Calculated properties

CaFe2O4-type BaLa2O4 by DD-r2SCANH with spin-orbit coupling → calculated E_g 5.43 eV
Ta6S (P-1, triclinic) by r²SCAN → net spin moment 0.00 μB/atom
Ga4O2(BO4)(BO3) (Pmn2_1, orthorhombic) by r²SCAN → net spin moment 0.00 μB/atom
Sr3Cu4Zn4 (Immm, orthorhombic) by r2SCAN+rVV10 → ρ 5.60 g/cc, formation energy with respect to competing phases 45 meV atom⁻¹, cohesive energy 2.77 eV atom⁻¹, DOS at E_F 0.52 per eV per atom